Simulation summary

r2SCAN predicts that Ge2CSn3Si2 (space group Cm) has a formation energy per atom of 0.3 eV atom⁻¹. BEEF-vdW gives SrCa<sub>2</sub>LaIr (space group P2/m, No. 10) a near-Fermi-level density of states (DOS, window half-width ≈ 0.4 eV) of 0.759 states/eV per atom. TM predicts that MnRuCoSi (space group F-43m) (remark: doubtful: it includes the strain energy of another functional's geometry) has a formation energy per atom of -0.5 eV atom⁻¹. mTASK predicts that a (110)-oriented surface of monoclinic AlNbO<sub>4</sub> (space group C2/m, No. 12) (film 10.7 angstroms in thickness) has a valence band maximum below the vacuum level of 7.1 eV. HSE06 gives neutral interstitial iridium in Ba<sub>2</sub>Ir<sub>3</sub>AgSn<sub>4</sub> (space group P-4m2, No. 115) (periodic cell with 30 atoms) a near-Fermi-level density of states (DOS, window half-width ≈ 0.4 eV) of 0.503 states/eV per atom. r2SCAN gives a neutral N vacancy (site 1 of 3) in Zr7C2N5 (space group C2/m) (42-atom cell, from the pure elements) a formation enthalpy of 3.4 eV. LDA gives TiNbGaAl (space group Pmmm, No. 47) a near-Fermi-level density of states (DOS, window half-width ≈ 0.4 eV) of 0.576 states/eV per atom. EAM (force field) predicts that the (0001) surface of Au2Cu3 (space group R-3m) (3.6 Å film) has a surface formation energy of 1.4 J/m2. Experimentally, Cu0.6Au0.4 (alloy) has a mean surface energy of 0.93 J/m² (1123 K). r2SCAN-L predicts that a film with its surfaces parallel to the (100) planes of SrScHfPt<sub>2</sub> (roughly 9 angstroms thick) has a near-Fermi-level density of states (DOS, window half-width ≈ 0.2 eV) of 1.111 states/eV per atom. CAM-B3LYP predicts that nitrogen replacing phosphorus in GaP (space group P4<sub>2</sub>/mnm, No. 136) (substituted fraction x = 1/16) has a calculated widest band gap in the vicinity of the Fermi level of 4.321 eV and a calculated HOMO-LUMO gap of 4.321 eV. Experiment gives undoped GaP (zincblende, F-43m) a band gap of 2.25 eV (300 K). HSE06 predicts that a (11-20)-oriented surface of Mg<sub>2</sub>SeTe (space group P3m1, No. 156) (film 8.8 angstroms in thickness) has a calculated band gap of 3.4 eV. revTPSS predicts that a neutral interstitial hydrogen atom in SnGe<sub>7</sub>Si<sub>4</sub> (space group Pm, No. 6) (supercell size: 24 atoms, reference: pure elements) (remark: doubtful: it includes the strain energy of another functional's geometry) has a formation enthalpy of 1.3 eV. BEEF-vdW predicts that HfZrTa<sub>4</sub> (space group F-43m, No. 216) has a near-Fermi-level density of states (DOS, window half-width ≈ 0.4 eV) of 1.883 states/eV per atom. MACE-MPA-0 (machine-learned potential) gives BaY<sub>2</sub>S<sub>3</sub> (space group P-3m1, No. 164) a bulk modulus K of 68 GPa. PBEsol predicts that a neutral arsenic-site vacancy in CsCuAs (space group C2/m, No. 12) (supercell size: 36 atoms, reference: pure elements) has a formation enthalpy of 1.6 eV. HSE06 predicts that a (001)-oriented surface of IrIn<sub>2</sub>O<sub>6</sub> (space group Pnnm, No. 58) (film 13.1 angstroms in thickness) (remark: doubtful: it includes the strain energy of another functional's geometry) has a surface formation energy of 1.4 J/m2. r2SCAN+SOC gives aluminum replacing zinc in Mg<sub>3</sub>Y<sub>3</sub>AgCuZn (space group P3, No. 143) (substituted fraction x = 1/6) (remark: doubtful: it includes the strain energy of another functional's geometry) a substitutional energy of -0.1 eV. r2SCAN+SOC gives a (100)-oriented surface of CuIn (space group I4/m, No. 87) (film 9.4 angstroms in thickness) a near-Fermi-level density of states (DOS, window half-width ≈ 0.2 eV) of 0.456 states/eV per atom. HSE06 gives Ca3Ag2Al7 (space group R-3m) a near-Fermi-level density of states (DOS, window half-width ≈ 0.4 eV) of 0.325 states/eV per atom. r2SCAN predicts that CdHfN2 (space group P3m1) has a calculated band gap of 1.4 eV. optB88-vdW gives neutral phosphorus on the arsenic site in Ga<sub>4</sub>P<sub>3</sub>As (space group P222<sub>1</sub>, No. 17) (supercell size: 32 atoms, reference: pure elements) (remark: doubtful: it includes the strain energy of another functional's geometry) a formation enthalpy of -0.3 eV. PBEsol predicts that IrPt<sub>2</sub> (space group P-3m1, No. 164) has a calculated band gap of 0.0 eV. r2SCAN predicts that a (110)-oriented surface of ZnAl (space group P4/mmm, No. 123) (film 7.9 angstroms in thickness) has a calculated band gap of 0.0 eV. optB88-vdW predicts that neutral interstitial tin in CuSnSb (space group P3m1, No. 156) (supercell size: 27 atoms, reference: pure elements) (remark: doubtful: it includes the strain energy of another functional's geometry) has a formation enthalpy of -0.2 eV. HISS predicts that a (110)-oriented surface of TiNb<sub>2</sub>CN<sub>2</sub> (space group I4/mmm, No. 139) (film 4.3 angstroms in thickness) has a calculated band gap of 0.0 eV. HSE06 predicts that Y substituting for Ca in CaCuF5 (space group C2/c) (1 in 4) (remark: not the ground state) has a calculated widest band gap in the vicinity of the Fermi level of 3.686 eV, a calculated HOMO-LUMO gap of 0.795 eV, a total spin magnetic moment of the cell of 7 μB and a highest spin moment of any atom of 1.317 μB. PBEsol gives FeCoPt<sub>6</sub>Cu<sub>8</sub> (space group P-1, No. 2) a near-Fermi-level density of states (DOS, window half-width ≈ 0.4 eV) of 0.638 states/eV per atom, a degree of spin polarisation around E<sub>F</sub> of -37.39 %, a highest spin moment of any atom of 2.930 μB and a mixing enthalpy with respect to C2/m CoPt<sub>3</sub>Cu<sub>4</sub> and C2/m FePt<sub>3</sub>Cu<sub>4</sub> of -3.817 meV/atom. MACE-MPA-0 (machine-learned potential) predicts that Pd substituting for Co in Co2B (space group I4/mcm) (1 in 16) has a substitutional energy of 0.9 eV. HSE06 predicts that Ba<sub>2</sub>Au<sub>4</sub>ZnGe<sub>3</sub> (space group P-4m2, No. 115) has a formation energy per atom of -0.5 eV atom⁻¹. N12 gives neutral thallium on the antimony site (site 2 of 2) in AuTlSb (space group Pna2<sub>1</sub>, No. 33) (supercell size: 24 atoms, reference: pure elements) (remark: doubtful: it includes the strain energy of another functional's geometry) a formation enthalpy of 0.6 eV. MACE-MPA-0+D3(BJ) (machine-learned potential) gives Sn substituting for Se in wurtzite CdSe (space group P63mc) (1 in 18) a substitutional energy of 2.6 eV. LDA predicts that Cu<sub>2</sub>CdO<sub>4</sub> (space group I4<sub>1</sub>/a, No. 88) has a single-crystal elastic constant C13 of 120.3 GPa, a single-crystal elastic constant C33 of 339.3 GPa, a single-crystal elastic constant C44 of 58.34 GPa and a VRH Poisson's ratio of 0.344.